An H atom (neighbours Ga at 1.65 Å (which has 4 O), Zn at 1.70 Å (4 O); nearest O at 2.36 and 2.51 Å) at interstitial H (charge -1; as H on metal; nearest metals Ga at 1.7 Å, Zn at 1.7 Å, Zn at 2.8 Å, Ga at 3.1 Å and Zn at 3.2 Å) in am-InGaZnO4 was studied in HSE06 on r2SCAN geometries (remark: such values missed their lab check, which had only other elements; a learned potential made the glass; usually not the lowest form at this charge), where its ²H quadrupolar coupling constant (C_Q) equals 0.076 MHz and its electric-field-gradient (EFG) asymmetry η equals 0.28.